DFT results

MgSnGe2O4 in I4mm / r2SCAN+rVV10 (remark: doubtful: the cell and its end members may not have kept one structure) / alloy formation enthalpy from the I4mm parent compounds MgSn3O4 and MgGe3O4 15.93 meV per atom
MgSn2GeO4 in I4mm / LDA (VWN) (remark: doubtful: it includes the strain energy of another functional's geometry) / alloy formation enthalpy from the I4mm parent compounds MgSn3O4 and MgGe3O4 9.031 meV per atom